* μ-W6Fe7: r²SCAN bulk modulus 218 GPa